vdW-DF3-opt1 run on Co3Ir3Ni2Si4 [I-42m] finished: D(E) averaged from about 0.4 eV below to about 0.4 eV above E_F = 0.857 states/eV per atom, mixing enthalpy with respect to P-4m2 Ir3NiSi2 and P-4m2 Co3NiSi2 = 25.92 meV per atom
HSE run on YScGe2O7 [C2] finished: calculated minimum direct band gap = 5.946 eV
GGA-PBEsol run on ordered ScAl0.75In0.25O3 [P-1] finished: cell volume per atom = 10 Å³/atom
PET-MAD-S 1.6 (machine-learned potential) run on BaGeTe2 [R-3m] finished: elastic modulus C44 = 35.61 GPa, ν_H = 0.272, v_L (polycrystal) = 3.597 km/s, transverse sound velocity v_t of the polycrystalline aggregate = 2.013 km/s, Debye temperature (elastic) = 204.1 K